Computed values

Crystal & Symmetry & Case & Theory & Formation energy from the elements [eV/atom] \\
\hline
AgBiW2O8 & C2/m & - & r2SCAN+rVV10 & -1.92 \\
RuLaSi$_2$ & P2$_1$/m & - & r²SCAN & -0.88 \\
AlCa$_8$F$_{48}$PPt$_6$ & #148 & ISPIN = 1 & r2SCAN0 & -2.93 \\
In$_7$SbSe$_{20}$ & Cm & - & r2SCAN+rVV10 & -0.37 \\
Sb$_3$O$_2$Se$_3$ & I4/mmm & - & r2SCAN+rVV10 & -0.63 \\
K$_2$AsH & Cmcm & - & r²SCAN & -0.49 \\
CdCa$_4$O$_5$ & I4/m & - & r²SCAN & -2.84 \\
Rh$_2$Sr$_3$Sb$_2$ & Pbcm & - & r2SCAN+rVV10 & -0.91 \\
WHf$_7$N$_8$ & Fm$\bar{3}$m & - & r2SCAN+rVV10 & -1.73 \\
Sc$_5$SbSe$_4$ & R$\bar{3}$m & - & r²SCAN & -1.66 \\
Th$_2$C$_2$S & C2/c & - & r²SCAN & -1.18 \\
WTaTlO$_6$ & Ima2 & - & r2SCAN+rVV10 & -2.48 \\